Computed values

formula  space group  case  functional  remark  result
ordered Zr0.5Ti0.5C(010) surface  No. 59  4.6 Å thick film  DFT-PBE  doubtful  electronic density of states near the Fermi level (within about 0.2 eV) 0.146 states/eV per atom
pyrite-type PdSe2  -  Sb_Se defect, dopant: Sb, 12.5%  DFT-PBEsol  -  electronic density of states near the Fermi level (within about 0.4 eV) 0.543 states/eV per atom
NaFeAs(100) surface  No. 129  5.9 Å thick film  DFT-PBE  -  magnetization M 0.66 μB/atom
Pb2SnSeTe2(100) surface  No. 44  8.9 Å thick film  DFT-PBEsol  -  surface energy per unit area 0.32 J/m2
WSSe  No. 156  2D form, 1-layer  DFT-PBEsol  doubtful: it includes the strain energy of another functional's geometry  ΔE_f -0.73 eV/atom
GaAl3B2N6  Cm  Pb substituting for Al (site 3 of 3), 1 in 9  HSE06@PBE  -  calculated maximum bandgap in the neighbourhood of the Fermi energy 2.228 eV; calculated occupied-unoccupied gap 1.034 eV; M_tot per cell 1 μB; maximum local spin moment 0.136 μB
Ba2TiPbO6  No. 99  -  DFT-r2SCAN  -  lattice constant a 5.809 Å; c 4.277 Å
Li3Sb(111) surface  No. 221  7.1 Å thick film  DFT (LDA)  -  electronic density of states near the Fermi level (within about 0.2 eV) 0.455 states/eV per atom